Simulation summary

Compound  Case  Functional  Remark  Result
Zn in place of one Ti atom 5.1 Å below the Si/Ti-terminated TiSi(210) surface  axes b < c < a  rev-vdW-DF2  this method missed its lab check on pure metals  formation energy of substitutional Zn on the Ti site (referenced to the elemental solids) 3.15 eV
Zn in place of one Si atom 4.6 Å below the Si/Ti-terminated C54-TiSi2(131) surface  axes a < b < c  rev-vdW-DF2  this method missed its lab check on pure metals  formation energy of substitutional Zn on the Si site (referenced to the elemental solids) 1.07 eV
tetragonal MoSi2(110) surface (Mo/Si-terminated) containing one Nb-on-Si point defect at a depth of 4.5 Å  -  BEEF-vdW on rescaled rev-vdW-DF2 geometries  the same calculation in rev-vdW-DF2 missed its lab check on pure metals  formation energy of substitutional Nb on the Si site (referenced to the elemental solids) 2.31 eV
Ag in place of one Ti atom 2.2 Å below the Ti(0001) surface  -  BEEF-vdW on rescaled rev-vdW-DF2 geometries  the same calculation in rev-vdW-DF2 missed its lab check on pure metals; magnetic, but relaxed without spin  formation energy of substitutional Ag on the Ti site (referenced to the elemental solids) 0.69 eV; E_seg (vs. equivalent site 4.5 Å deep, negative when this site is preferred) 0.36 eV
Mn in place of one Mo atom 2.5 Å below the Mo(111) surface  -  rev-vdW-DF2  this method missed its lab check on pure metals; its moment differs between functionals, so its structure may too  Mn-for-Mo replacement energy relative to a single Mn atom in vacuum and solid Mo -3.51 eV; E_seg (vs. equivalent site 5.2 Å deep, negative when this site is preferred) -0.22 eV
Sn in place of one Ni atom 4.3 Å below the Al-terminated NiAl(100) surface  -  RPBE on rescaled rev-vdW-DF2 geometries  the same calculation in rev-vdW-DF2 missed its lab check on pure metals; the clean slab may be magnetic  energy to substitute Sn for Ni, with Sn from α-Sn(s) and Ni returned to ferromagnetic Ni(s) 3.47 eV
Si_W substitutional defect in amorphous W64B20N16  mean over sites  DFT-r2SCAN  not checked against measurements; a learned potential made the glass  substitutional energy with respect to bulk silicon and bulk tungsten 0.45 eV
Zn on Nb's site in amorphous Ni60Nb40  mean over sites  RPBE on r2SCAN geometries  not checked against measurements; a learned potential made the glass; only 2 sites gave a value  substitutional energy with respect to bulk zinc and bulk niobium 0.23 eV
one Rh atom filling a single Ti vacancy 5.1 Å beneath the Si/Ti-terminated (0001) facet of Ti5Si3  -  r2SCAN+rVV10 on rescaled rev-vdW-DF2 geometries  the same calculation in rev-vdW-DF2 missed its lab check on pure metals; the slab may have a lower magnetic state  formation energy of substitutional Rh on the Ti site (referenced to the elemental solids) 0.51 eV
single Hf-for-Ni substitution 1.6 Å under the mixed Ni–Si termination of NiSi(010)  axes b < a < c, Hf relaxes off the site  BEEF-vdW on rescaled rev-vdW-DF2 geometries  the same calculation in rev-vdW-DF2 missed its lab check on pure metals; metastable, as a structure with a displaced host atom lies lower  E_f(Hf_Ni) vs. solid Hf and FM bulk Ni 0.57 eV; E_seg (vs. equivalent site 5.0 Å deep, negative when this site is preferred) -1.50 eV
Co substituting for one N atom in the outermost layer of the TiN(100) surface  Co relaxes off the site  RPBE on rescaled rev-vdW-DF2 geometries  the same calculation in rev-vdW-DF2 missed its lab check on pure metals; a lower state may have been missed  substitution energy (Co taken from ferromagnetic solid Co, N returned to gaseous NH3 minus 3/2 H2) 2.65 eV
substitutional Pd at a site 3.7 Å below the Rh(100) surface  -  BEEF-vdW on rescaled rev-vdW-DF2 geometries  the same calculation in rev-vdW-DF2 missed its lab check on pure metals  formation energy of substitutional Pd on the Rh site (referenced to the elemental solids) 0.30 eV
H in place of one Pd atom 4.5 Å below the Pd(111) surface  H sits at the side of the vacancy, whose formation is included  r2SCAN+rVV10 on rescaled rev-vdW-DF2 geometries  the same calculation in rev-vdW-DF2 missed its lab check on pure metals  substitution energy of H for Pd, H from gaseous ½ H2, Pd returned to solid Pd 0.90 eV
one Sn atom filling a single Ru vacancy 2.1 Å beneath the Al/Ru-terminated (110) facet of RuAl  -  RPBE on rescaled rev-vdW-DF2 geometries  the same calculation in rev-vdW-DF2 missed its lab check on pure metals  energy change on replacing one ruthenium atom with tin (source: solid α-tin, sink: solid ruthenium) 1.00 eV; E_seg (vs. equivalent site 4.2 Å deep, negative when this site is preferred) -0.48 eV